DFT results

crystal, space group, theory, remark, excess enthalpy over a mechanical mixture of C2/m V₂MoTe₆ and C2/m Ti₂MoTe₆ [meV atom⁻¹]
TiVMoTe₆, Cm, rVV10, doubtful: the cell and its end members may not have kept one structure, 3.892